DFT results

DFT (r2SCAN) predicts that trigonal RuTiBiO6 [P312] has a V_zz(O) of 5.97 ×10²¹ V/m², a η_Q(O) of 0.57, an O quadrupolar coupling constant C_Q (absolute value) of 3.69 MHz and a highest ν_NQR(O) of 1.05 MHz.
DFT (r2SCAN) predicts that TaGa2Al [I-4m2] has a mean Ta Bader volume of 17.9 Å^3, a mean Ga Bader volume of 17.0 Å^3 and a mean Al Bader volume of 10.4 Å^3.
DFT (r2SCAN) predicts that rhombohedral Ga4Rh2NiCa [R-3m] has a density of states at the Fermi energy of 0.49 per eV per atom.
r²SCAN+rVV10 gives tetragonal AuU2Sb4 [P-4m2] an average QTAIM charge of U of 1.52 e, an average QTAIM charge of Au of -0.96 e and an average QTAIM charge of Sb of -0.52 e.
r²SCAN+rVV10 gives monoclinic UTl5Se5 [C2/m] a net spin moment of 0.00 μB per atom.
DFT (r2SCAN) predicts that ScCo3Si2 [C2/m] has a Sc 3d PDOS at E_F (states/eV/Sc atom) of 0.39, a Co 3d PDOS at E_F (states/eV/Co atom) of 0.52 and a Si 3p PDOS at E_F (states/eV/Si atom) of 0.18.
DFT (r2SCAN) gives monoclinic Ga3Zr2Sc4N3 [C2/c] a Sc 3d PDOS per atom integrated over occupied states of 1.7, a normalized first moment of the occupied Sc 3d projected density of states about E_F of -2.32 eV, a Zr 4d PDOS per atom integrated over occupied states of 2.7, a normalized first moment of the occupied Zr 4d projected density of states about E_F of -2.59 eV, a Ga 4s PDOS per atom integrated over occupied states of 1.3 and a normalized first moment of the occupied Ga 4s projected density of states about E_F of -5.69 eV.
DFT (r2SCAN) gives tetragonal RhCoHf2 [P4/mmm] a lightness (L*) of 72, a CIELAB red-green coordinate a* of -1, a b* value of 4 and a C* of 4.